formula  space group  system  method  remark  result
monoclinic zirconia  -  hafnium-magnesium pair (Hf_Zr–Mg_Zr), charge -2, atom: Hf with 7 O at 2.08 to 2.27 Å, part of the defect  r²SCAN  -  Bader charge of Hf (ground state) 2.65 e
monoclinic hafnium oxide  No. 14  titanium-fluorine pair (Ti_Hf–F_i), in the q = -1 charge state  r²SCAN  -  Bader charge of Hf (one atom 3.7 Å from the defect's centre) 2.67 e; Bader charge of O (one atom 4.6 Å from the defect's centre) -1.35 e; Bader charge of Hf (one atom 5.3 Å from the defect's centre) 2.65 e
wurtzite aluminum nitride  No. 186  gallium-hafnium pair (Ga_Al–Hf_Al), charge -1, atom: Hf with 4 N at 2.02 to 2.19 Å, part of the defect  r²SCAN  -  Bader charge of Hf (ground state) 2.14 e
Hf-for-Ta substitution in amorphous Ta50N32O18  -  site-averaged  r²SCAN  a learned potential made the glass  Bader charge of Hf 1.70 e; Bader volume of Hf 12.1 Å³; magnetic moment of Hf 0 μB; distance from Hf to its nearest atom 2.11 Å
ZrC  Fm-3m  Hf migration by the vacancy mechanism, on Zr's site, paired with a vacancy of Zr  r²SCAN  -  Bader charge of Hf (at the transition state) 1.46 e; magnetic moment of Hf (at the transition state) 0 μB; relaxation volume (at the transition state) 4.1 Å³; shortest Hf-C distance (at the transition state) 1.96 Å
ruthenium (Ru)  No. 194  brittle cleavage along a (0001) sheet of Hf solutes occupying Ru lattice sites, 3.95 Hf atoms/nm² (1 per 4 primitive surface cells), charge-neutral supercell, cleaved between atomic layers 2.13 Å apart, Hf on the relaxed cleavage surface  r²SCAN  -  Bader charge of Hf 1.48 e; shortest Hf-Ru distance 2.72 Å; height of Hf above the outermost host atom 0.29 Å
TiN(111)/orthorhombic Hf0.5Zr0.5O2/TiN(111) stack with 5.6 additional O atoms per nm²  -  Hf atom (bonded to 6 O at 2.05 to 2.28 Å; 2.3 Å from the defect's centre; 5.4 Å into the orthorhombic Hf0.5Zr0.5O2 from the electrode's outer plane that the polarization points away from) at an O vacancy (4.0 Å into the orthorhombic Hf0.5Zr0.5O2 from the electrode's outer plane that the polarization points away from) in a stack  r²SCAN  one small model of the interface; the oxide has a head-to-head domain wall  Bader charge of Hf (ground state) 2.57 e
stack of HfO2 (monoclinic, (010) orientation) between TiN(001) electrodes with its oxygen content raised by 7.5 atoms/nm²  -  Hf atom (bonded to 6 O at 2.02 to 2.19 Å; 2.0 Å from the defect's centre; 3.4 Å into the monoclinic HfO2(010) from the electrode's outer plane) at an O vacancy (4.1 Å into the monoclinic HfO2(010) from the electrode's outer plane) in a stack  r²SCAN  one small model of the interface; includes a wider rearrangement of the stack; atoms move off their sites; the defect has rebonded away from its first site; a lower structure may be missing  Bader charge of Hf (ground state) 2.68 e; gain of electrons on the atom with a core hole (in the bands within about 1 eV of the Fermi level) 0.26